Computed values

According to r²SCAN, a-La<sub>2</sub>O<sub>3</sub>–TiO<sub>2</sub>–Ta<sub>2</sub>O<sub>5</sub> (38.2 mol% La<sub>2</sub>O<sub>3</sub>, 47.3 mol% TiO<sub>2</sub>, 14.5 mol% Ta<sub>2</sub>O<sub>5</sub>) (remark: a learned potential made the glass) has a static dielectric constant of 23.2.

At the r²SCAN level, amorphous Si62B23Al15 oxynitride with 20% N (remark: a learned potential made the glass) shows a static dielectric constant of 4.57.

At the r²SCAN level, a-Ta<sub>2</sub>O<sub>5</sub>-GeO<sub>2</sub> (molar ratio 66.7:33.3) (remark: a learned potential made the glass) shows a static dielectric constant of 16.2.

At the r²SCAN level, a-Si<sub>0.61</sub>Al<sub>0.39</sub>O<sub>0.72</sub>N<sub>0.72</sub> (remark: a learned potential made the glass) shows a static dielectric constant of 7.41.

According to r²SCAN, a-Sb<sub>40</sub>Se<sub>38</sub>S<sub>22</sub> (remark: a learned potential made the glass) has a static dielectric constant of 25.8.

At the r²SCAN level, a-La<sub>0.5</sub>Zr<sub>0.31</sub>Hf<sub>0.19</sub>O<sub>1.62</sub>N<sub>0.09</sub> (remark: a learned potential made the glass) shows a static dielectric constant of 24.8.

According to r²SCAN, a-Al<sub>2</sub>O<sub>3</sub>–Ta<sub>2</sub>O<sub>5</sub> (60 mol% Al<sub>2</sub>O<sub>3</sub>, 40 mol% Ta<sub>2</sub>O<sub>5</sub>) (remark: a learned potential made the glass) has a static dielectric constant of 10.5.

According to r²SCAN, amorphous Zn59Si21W20 oxide (remark: a learned potential made the glass) has a static dielectric constant of 10.6.

At the r²SCAN level, a-Si<sub>0.63</sub>Al<sub>0.27</sub>B<sub>0.1</sub>O<sub>0.59</sub>N<sub>0.82</sub> (remark: a learned potential made the glass) shows a static dielectric constant of 7.37.

At the r²SCAN level, a-S<sub>44</sub>Se<sub>37</sub>As<sub>19</sub> (remark: a learned potential made the glass) shows a static dielectric constant of 7.41.

According to r²SCAN, a-Se<sub>60</sub>Ga<sub>25</sub>Ge<sub>10</sub>Te<sub>5</sub> (remark: a learned potential made the glass) has a static dielectric constant of 10.7.

According to r²SCAN, a-B<sub>2</sub>O<sub>3</sub>–SiO<sub>2</sub> (33.3 mol% B<sub>2</sub>O<sub>3</sub>, 66.7 mol% SiO<sub>2</sub>) (remark: a learned potential made the glass) has a static dielectric constant of 3.71.

At the r²SCAN level, amorphous Si90Zr10 oxynitride with 90% N (remark: a learned potential made the glass) shows a static dielectric constant of 10.1.

At the r²SCAN level, a-Te<sub>29</sub>S<sub>25</sub>Se<sub>25</sub>Ge<sub>21</sub> (remark: a learned potential made the glass) shows a static dielectric constant of 11.2.

According to r²SCAN, amorphous P11Se89 (remark: a learned potential made the glass) has a static dielectric constant of 9.11.

At the r²SCAN level, a-Ta<sub>2</sub>O<sub>5</sub>–GeO<sub>2</sub> (43.9 mol% Ta<sub>2</sub>O<sub>5</sub>, 56.1 mol% GeO<sub>2</sub>) (remark: a learned potential made the glass) shows a static dielectric constant of 12.5.

At the r²SCAN level, amorphous Si52La31B17 oxynitride with 40% N (remark: a learned potential made the glass) shows a static dielectric constant of 12.6.

According to r²SCAN, a-SiO<sub>2</sub>-CaO (molar ratio 90:10) (remark: a learned potential made the glass) has a static dielectric constant of 4.66.

According to r²SCAN, a-In<sub>2</sub>O<sub>3</sub>-WO<sub>3</sub> (33.3 mol% WO<sub>3</sub>, balance In<sub>2</sub>O<sub>3</sub>) (remark: a learned potential made the glass) has a static dielectric constant of 14.9.

According to r²SCAN, a-SiO<sub>2</sub>–B<sub>2</sub>O<sub>3</sub>–CaO (69.1 mol% SiO<sub>2</sub>, 23.5 mol% B<sub>2</sub>O<sub>3</sub>, 7.4 mol% CaO) (remark: a learned potential made the glass) has a static dielectric constant of 3.94.

According to r²SCAN, a-Hf<sub>0.84</sub>Lu<sub>0.16</sub>O<sub>0.77</sub>N<sub>0.77</sub> (remark: a learned potential made the glass) has a static dielectric constant of 26.3.

At the r²SCAN level, a-Si<sub>0.84</sub>La<sub>0.16</sub>O<sub>0.33</sub>N<sub>1.06</sub> (remark: a learned potential made the glass) shows a static dielectric constant of 11.0.

According to r²SCAN, a-S<sub>52</sub>Ag<sub>24</sub>Ge<sub>24</sub> (remark: a learned potential made the glass) has a static dielectric constant of 12.7.

According to r²SCAN, a-La<sub>2</sub>O<sub>3</sub>–TiO<sub>2</sub>–ZrO<sub>2</sub>–SiO<sub>2</sub> (42.9 mol% La<sub>2</sub>O<sub>3</sub>, 35.7 mol% TiO<sub>2</sub>, 14.3 mol% ZrO<sub>2</sub>, 7.1 mol% SiO<sub>2</sub>) (remark: a learned potential made the glass) has a static dielectric constant of 23.6.

At the r²SCAN level, a-SiO<sub>2</sub>–B<sub>2</sub>O<sub>3</sub>–Al<sub>2</sub>O<sub>3</sub> (57.1 mol% SiO<sub>2</sub>, 25.7 mol% B<sub>2</sub>O<sub>3</sub>, 17.1 mol% Al<sub>2</sub>O<sub>3</sub>) (remark: a learned potential made the glass) shows a static dielectric constant of 4.08.

At the r²SCAN level, amorphous Si oxynitride with 46% N (remark: a learned potential made the glass) shows a static dielectric constant of 5.50.

At the r²SCAN level, amorphous Si38Al37Y25 oxynitride with 50% N (remark: a learned potential made the glass) shows a static dielectric constant of 11.5.

At the r²SCAN level, a-B<sub>0.52</sub>Al<sub>0.48</sub>O<sub>0.91</sub>N<sub>0.39</sub> (remark: a learned potential made the glass) shows a static dielectric constant of 6.77.

At the r²SCAN level, a-Hf<sub>0.7</sub>Si<sub>0.3</sub>O<sub>0.8</sub>N<sub>0.8</sub> (remark: a learned potential made the glass) shows a static dielectric constant of 18.9.

At the r²SCAN level, amorphous Ge31Si19Ga14Te36 (remark: a learned potential made the glass) shows a static dielectric constant of 18.8.

At the r²SCAN level, a-Se<sub>45</sub>Te<sub>30</sub>Ge<sub>20</sub>As<sub>5</sub> (remark: a learned potential made the glass) shows a static dielectric constant of 14.2.